{"compound": "Cd1 Hg2 Se1 Te3 Zn1", "space_group": "Cm, #8", "method": "DFT-LDA", "remark": "doubtful: it includes the strain energy of another functional's geometry", "CdHg3SeTe3–CdZn3SeTe3 mixing energy (R3m endmembers as reference) [meV per atom]": 3.503}